Computed values

LiSc2O3 (space group Immm) | r²SCAN | energy relative to competing phases 37 meV atom⁻¹ | N(EF) 0.26 per eV per atom
monoclinic BiLa3O8PbS3 (space group Cc) | r²SCAN | energy relative to competing phases 47 meV atom⁻¹
orthorhombic BLaN (space group Cmcm) | r²SCAN | energy relative to competing phases 65 meV atom⁻¹ | N(EF) 0.27 per eV per atom
monoclinic Br3Cl2LaO4 (space group C2/m) | r²SCAN | energy relative to competing phases 277 meV atom⁻¹
monoclinic B2C3Lu4O15 (space group C2/c) | r²SCAN | energy relative to competing phases 31 meV atom⁻¹
trigonal ReTcTi (space group P-3m1) | r²SCAN | energy relative to competing phases 87 meV atom⁻¹ | cohesive energy Ec 6.54 eV/atom | N(EF) 0.40 per eV per atom
tetragonal Cl4FSb (space group I-4) | r2SCAN+rVV10 | energy relative to competing phases 0 meV atom⁻¹
triclinic C2N2S3Zr (space group P1) | r2SCAN+rVV10 | energy relative to competing phases 349 meV atom⁻¹